| Formula | Space group | System | Functional | Result |
|---|---|---|---|---|
| gallium(I) tetrachloroaluminate | P2_1/c, #14 | - | DFT-PBEsol | cell length a 7.062 angstrom; b 9.471 angstrom; c lattice constant 11.82 angstrom; ρ 2.497 g/cc; average nearest-neighbour interatomic distance 2.298 angstrom; β (conventional cell) 126.7 ° |
| Pt2Ge | P31m, #157 | nickel on the platinum site (11-fold site), 1 out of 18 | DFT-r2SCAN | cell length a 6.700 angstrom; c lattice constant 3.550 angstrom; average distance from the dopant site to its 11 nearest neighbors 2.773 angstrom; volume change per atom -0.926 % |
| Ga6N2P3As | P3m1, #156 | - | DFT-r2SCAN | cell length a 3.674 angstrom; c lattice constant 18.01 angstrom |
| CrRu2Sn | R-3m, #166 | aluminum on the tin site, 1 out of 8 | DFT-r2SCAN | cell length a 4.359 angstrom; c lattice constant 10.66 angstrom; average distance from the dopant site to its 8 nearest neighbors 2.611 angstrom; volume change per atom -1.308 % |